DFT results

dried amorphous SiO2, with strained, exposed Si and 1.4 free OH per nm², surface Si atom (bonded to 4 O, and to O of the adsorbate; 1.5 Å below the adsorbate-free surface's top heavy atom) beside intact adsorbed acetic acid, coverage 0.69 per nm² / r2SCAN on r2SCAN+rVV10 geometries (remark: one small patch, and a learned potential made the glass; the surface is metastable, as it has a lower form; at best metastable, as a reacted form is lower) / ground-state partial charge on Si from Bader analysis: 3.22 e / Bader charge on core-ionised Si, counting the hole's positive charge: 3.32 e
clean Si(100)-p(2×2) surface with asymmetric dimers, Si atom (in H8NSi3; bonded to 3 H and N; Si-N 1.75 Å) of reacted trisilylamine (split into H8NSi3 (on Si) and H (on Si)), θ = 0.85 nm⁻² / r2SCAN on r2SCAN+rVV10 geometries (remark: other products may be lower) / ground-state partial charge on Si from Bader analysis: 2.73 e / Bader charge on core-ionised Si, counting the hole's positive charge: 2.05 e / adsorbate Bader electron gain in the core-hole state (overstates charge transfer): 0.36